First-principles data

clean α-Al2O3(0001) surface, etch step *OH + *OH → *O + H2O(g) (H2O forming from OH and a neighbouring OH; once the site has reacted with 2 HF), periodic surface cell, 1.37 nm² in area | r2SCAN+rVV10 (remark: not checked against measurements; other bonds change too; the initial surface may have a lower form) | reaction energy to separated products at the most favorable site found: 2.20 eV
conversion of the ring species cyclo[C(CH2)CHCHCHCHCH]* to cyclo[C(CH)CHCHCHCHCH]* with release of H* onto Mo(110) | optB88-vdW//rev-vdW-DF2 (remark: not checked against measurements) | reaction energy relative to isolated adsorbed species, without coadsorbate interactions: -0.09 eV
bare a-HfO2, reaction [C4H9S]* + MoO2Cl2 → Cl* + [C4H9S]MoO2Cl at a full inhibitor layer of butanethiol (bound by BuSH → C4H9S* + H*; 0.8 per nm²), 1.19 nm² of surface per supercell | HSE06-D3(BJ)//r2SCAN+rVV10 (remark: not checked against measurements; one patch of a glass that a learned potential made) | ΔE, separated reactants → separated products: -0.18 eV
hydroxylated m-ZrO2(-111), bridging OH coverage 4.5 nm⁻², reaction O-H* + Ru(tmm)(CO)3 → O-Ru(CO)3(tmm·H)* (Ru(tmm)(CO)3 = tricarbonyl(trimethylenemethane)ruthenium) at a full inhibitor layer of 3-hexyne (bound by hexyne + H* → C6H11*; 3.0 per nm²), 1.33 nm² of surface per supercell | rev-vdW-DF2//r2SCAN+rVV10 (remark: not checked against measurements) | reaction energy from the separated reactants to the adsorbed products: 2.60 eV
non-crystalline Si3N4 with 4.3 surface NH2 and 4.3 surface NH per square nanometer, reaction Ru(chd)(CO)3 → RuC9H8O3(NH2)* (in which the surface's Si-N bond parts, with what it took from the surface in brackets; Ru(chd)(CO)3 = tricarbonyl(1,3-cyclohexadiene)ruthenium) at a full inhibitor layer of acetylacetone (enol) (bound by Hacac + NH2* → C5H7O2* + NH3; 3.4 per nm²), less one molecule per cell,, 1.16 nm² of surface per supercell | optB88-vdW//r2SCAN+rVV10 (remark: not checked against measurements; its edge-sharing tetrahedra may be unusually reactive; one patch of a glass that a learned potential made; the slab has a lower form) | reaction energy from the separated reactants to the adsorbed products: 0.15 eV
bare Cu(111), reaction HfCpCl3 → Hf(C5H5)Cl2* + Cl* (HfCpCl3 = trichloro(cyclopentadienyl)hafnium) at a full inhibitor layer of butanethiol (bound by BuSH → C4H9S* + ½ H2; 6.1 per nm²), less one molecule per cell,, 1.48 nm² cell | optB88-vdW//r2SCAN+rVV10 (remark: not checked against measurements; a product has no bond to the surface, and might desorb) | reaction energy from the separated reactants to the adsorbed products: 0.84 eV
hydroxylated α-cristobalite SiO2(101) (4.9 single silanols/nm²), reaction O-H* + Ru(EtCp)2 → O-Ru(EtCp)* + EtCpH (Ru(EtCp)2 = bis(ethylcyclopentadienyl)ruthenium) at a full inhibitor layer of (dimethylamino)trimethylsilane (bound by SiMe3(NMe2) + H* → SiC3H9* + C2H7N; 2.5 per nm²), less one molecule per cell,, 1.63 nm² of surface per supercell | HSE06-D3(BJ)//r2SCAN+rVV10 (remark: not checked against measurements; the separated products may be too high) | ΔE, separated reactants → separated products: 1.97 eV
the reaction CH2OH* → CH2* + OH* on Ru(0001) | r2SCAN+rVV10//rev-vdW-DF2 (remark: not checked against measurements) | reaction energy relative to isolated adsorbed species, without coadsorbate interactions: -1.01 eV
bare TiN(100) surface, reaction MoO2Cl2 → MoO2Cl* + Cl* at a full inhibitor layer of 1-hexyne (bound by BuCCH → C6H9* + ½ H2; 5.6 per nm²), 1.78 nm² of surface per supercell | optB88-vdW//r2SCAN+rVV10 (remark: not checked against measurements) | reaction energy from the separated reactants to the adsorbed products: -2.37 eV
MoOI3(ads) → MoI3(ads) + O(ads) on Si-terminated tetragonal MoSi2(112) | optB88-vdW//rev-vdW-DF2 (remark: this method puts whole depositions too far uphill) | reaction energy relative to isolated adsorbed species, without coadsorbate interactions: -0.80 eV
amorphous Si28B6P4O75 (BPSG, 3 B : 2 P : 14 Si), reaction B-O + HCl → B-Cl + H-O of one molecule with one B-O bond, one typical site, d(B–O) = 1.36 Å, ∠B–O–Si = 137°, attacked B coordination 3 O, leaving O coordination 1 B + 1 Si | r2SCAN+rVV10 (remark: this method missed its lab check on reaction energies; the glass is a bond-switching model; the attacked bond doesn't fully break) | ΔrE relative to the infinitely separated molecule and glass, negative if exoergic: 0.32 eV
dissociation of adsorbed SiHCl2 into adsorbed SiCl2 and an adsorbed H atom on Si-terminated PtSi(011) (axes b < a < c) | rev-vdW-DF2 (remark: not checked against measurements) | reaction energy relative to isolated adsorbed species, without coadsorbate interactions: -0.33 eV